Computed values

a V_O filled by one H in amorphous In-Si-O, In:Si = 14:1 (mean of the values at the individual sites) was studied in HISS (remark: a learned potential made the glass; not checked against measurements; only 6 of 12 sites gave a value), where its energy of reaction per H for incorporation of H from H2 gas into the vacancy, q = 0 before and +1 after filling, E_F at CBM (negative = exothermic) equals -0.41 eV.